Simulation summary

r²SCAN+rVV10 predicts that Ag2In2SeS3 (C2) has a lattice thermal conductivity κ_a at 300 K from r2SCAN BTE calculations of 0.62 W/(m·K), a κ_ph(300 K) parallel to b from the Peierls–Boltzmann equation at the r²SCAN level of 0.45 W/(m·K), a lattice thermal conductivity κ_L in the c direction at 300 K from the phonon BTE with the r2SCAN functional of 0.57 W/(m·K), a r2SCAN BTE mean free path Λ_50 at 50% thermal conductivity accumulation at 300 K of 3.4 nm, a direction-averaged phonon thermal conductivity of the isotopically pure crystal at 300 K from the Boltzmann transport equation with r2SCAN of 0.53 W/(m·K) and a r2SCAN BTE 4ph share of heat-carrying phonon scattering at T = 300 K of 37.0 %.

r²SCAN+U gives HfSnO4 (Cmmm) a modulus of elasticity in shear of 104 GPa and a tensile modulus of 268 GPa.

r²SCAN gives Zr5Cu6(081) surface (Cmmm) an E_vac − E_F of 3.97 eV.

r²SCAN gives Pt3S2 (R32) a calculated density of 12.63 g/cm3, an energy relative to competing phases of 390 meV/atom, an E_coh of 4.64 eV per atom and a Fermi-level density of states of 0.40 per eV per atom.

G₀W₀@r²SCAN gives Nb3P2 (Pnma) a τ_e at 2 eV (G₀W₀) of 6.6 fs, a single-shot GW inelastic MFP of excited electrons at 2 eV of 1.7 nm, a single-shot GW inelastic MFP of excited electrons at 5 eV of 0.5 nm, a hot-hole lifetime at 2 eV (G0W0) of 7.5 fs and a G0W0 hole inelastic mean free path at 2 eV of 1.2 nm.

r²SCAN+rVV10 gives the (21-30) surface of wurtzite InSb (P63mc) a surface energy γ of 0.50 J m⁻².

r²SCAN gives the (102) surface of BaZn (Pnma) a surface energy γ of 0.48 J m⁻².

r²SCANh gives CaLaFeMoO6 (Pc) a cell volume per atom of 12.0 Å3/atom.